First-principles data

LC-ωPBE-D3(BJ)/SMD//B3LYP-D4 gives the aqueous reaction of the HF₂⁻ ion with Sn(OH)₃-NHSn(OH)₃ (a model cluster for the oxidised surface of tin nitride) that breaks the Sn–N bond (3 further explicit waters, etchant at 1 mol/L, a path on which the metal first binds the new group) (remark: this method missed its lab check; the change with temperature is unreliable; the metal has fewer neighbors than in many solids, so may react far more easily than its film; the metal may hold too few waters; ωB97M-V's barriers on metals are below measured ones; forms with a further bridge, which can be much lower, were left out) a log10 of the Eyring rate per bond in s⁻¹ (80 °C, 1 mol/L of etchant) of 3.9.
PBE0-D3(BJ)/SMD//B3LYP-D4 gives the aqueous cleavage of the Ge-Ge bond of GeH2(GeH3)-GeH3 (a cluster model of germanium) by two HF (3 further explicit waters, etchant at 1 mol/L, its parts already together, direct path with no adduct) (remark: this method missed its lab check; the change with temperature is unreliable; ωB97M-V's barriers for Ge and SiGe are far above those from measured etch rates) a log10 of the Eyring rate per bond in s⁻¹ (80 °C, 1 mol/L of preassociated etchant) of -13.2.
LC-ωPBE-D3(BJ)/SMD//B3LYP-D4 gives the aqueous cleavage of the Si-O bond of Si(OH)-O at a corner of the prism Si6O9, on the edge between its two triangles, whose other corners bear H (a cluster model of SiO2) by acid hydrolysis with H3O⁺ (3 further explicit waters, etchant at 1 mol/L, associative path) (remark: this method missed its lab check; the change with temperature is unreliable; probably too high, as the hydronium must stay beside the bond) a log10 of the Eyring rate per bond in s⁻¹ (80 °C, 1 mol/L of etchant) of -3.2 and a log10 of the Eyring rate per bond in s⁻¹ (160 °C, 1 mol/L of etchant) of -1.8.
r²SCAN-D4/SMD//B3LYP-D4 gives the aqueous cleavage of the Sn-O bond of Sn(CH3)(OH)2-OSn(OH)2CH3 (a cluster model of a tin-oxo resist) by water (3 further explicit waters, in pure water, hydrolysis) (remark: this method missed its lab check; the change with temperature is unreliable; the metal has fewer neighbors than in many solids, so may react far more easily than its film; the metal may hold too few waters; ωB97M-V's barriers on metals are below measured ones; forms with a further bridge, which can be much lower, were left out) a log10 of the Eyring rate per bond in s⁻¹ (80 °C, in pure water) of 9.5 and a log10 of the Eyring rate per bond in s⁻¹ (160 °C, in pure water) of 8.4.
PBE0-D3(BJ)/SMD//B3LYP-D4 gives silicon–carbon bond cleavage by HF under aqueous conditions for SiC or SiCO modeled as the cluster Si(OH)₃-CH₂SiH₃ (3 further explicit waters, etchant at 1 mol/L, dissociative path) (remark: this method missed its lab check; the change with temperature is unreliable) a log10 of the Eyring rate per bond in s⁻¹ (80 °C, 1 mol/L of etchant) of -10.7.
ωB97M-V/C-PCM//B3LYP-D4 predicts that the cleavage of the Ge–Si bond by HF in water for the GeH(SiH₃)₂-SiH₃ cluster model of SiGe (3 further explicit waters, etchant at 1 mol/L, direct path with no adduct) (remark: this method missed its lab check; the change with temperature is unreliable; ωB97M-V's barriers for Ge and SiGe are far above those from measured etch rates) has a log10 of the Eyring rate per bond in s⁻¹ (80 °C, 1 mol/L of etchant) of -17.9.
ωB97M-V/C-PCM//B3LYP-D4 predicts that the cleavage of the Y–O bond by HF in water for the YF₂(H₂O)-OY(OH)₂(H₂O) cluster model of Y₂O₃ (3 further explicit waters, etchant at 1 mol/L, a path on which the metal first binds the new group) (remark: this method missed its lab check; the change with temperature is unreliable; the metal has fewer neighbors than in many solids, so may react far more easily than its film; the metal may hold too few waters; ωB97M-V's barriers on metals are below measured ones; forms with a further bridge, which can be much lower, were left out) has a log10 of the Eyring rate per bond in s⁻¹ (80 °C, 1 mol/L of etchant) of 0.9.
r²SCAN-D4/SMD//B3LYP-D4 predicts that the aqueous cleavage of the B-N bond of B(NH2)(OH)-NHB(NH2)2 (a cluster model of boron nitride) by OH⁻ (3 further explicit waters, etchant at 1 mol/L, associative path) (remark: this method missed its lab check; the change with temperature is unreliable) has a log10 of the Eyring rate per bond in s⁻¹ (80 °C, 1 mol/L of etchant) of -0.5.
r²SCAN-D4/SMD//B3LYP-D4 predicts that the cleavage of the Si–Si bond in the Si cluster model Si(SiH₃)₂(OH)-SiH₃ by aqueous F⁻ (1 further explicit water, etchant at 1 mol/L, associative path) (remark: this method missed its lab check; the change with temperature is unreliable; B3LYP-D4 and ωB97M-V disagree, so the saddle may be misplaced; with so few waters the separated reactants lie too high, so the etchant seems too reactive) has a log10 of the Eyring rate per bond in s⁻¹ (80 °C, 1 mol/L of etchant) of 7.0.
ωB97M-V/C-PCM//B3LYP-D4 gives the aqueous cleavage of the In-O bond of In(OH)2(H2O)-OIn(OH)2(H2O) (a cluster model of In2O3) by water (3 further explicit waters, in pure water, hydrolysis) (remark: this method missed its lab check; the change with temperature is unreliable; the metal has fewer neighbors than in many solids, so may react far more easily than its film; the metal may hold too few waters; ωB97M-V's barriers on metals are below measured ones; forms with a further bridge, which can be much lower, were left out) a log10 of the Eyring rate per bond in s⁻¹ (80 °C, in pure water) of 5.8 and a log10 of the Eyring rate per bond in s⁻¹ (160 °C, in pure water) of 6.9.
LC-ωPBE-D3(BJ)/SMD//B3LYP-D4 gives the aqueous cleavage of the Si-Si bond of Si(SiH3)F2-SiH3 (a cluster model of silicon) by H2F3⁻ (3 further explicit waters, etchant at 1 mol/L, associative path) (remark: this method missed its lab check; the change with temperature is unreliable; rough, as its top isn't a saddle) a log10 of the Eyring rate per bond in s⁻¹ (80 °C, 1 mol/L of etchant) of -1.4.
ωB97M-V/C-PCM//B3LYP-D4 gives the aqueous cleavage of the Si-O bond of Si(OH)3-OSi(OH)3 (a cluster model of SiO2) by water (helped by NH4⁺) (3 further explicit waters, etchant at 1 mol/L, associative path) (remark: this method missed its lab check; the change with temperature is unreliable) a log10 of the Eyring rate per bond in s⁻¹ (80 °C, 1 mol/L of etchant) of -1.8.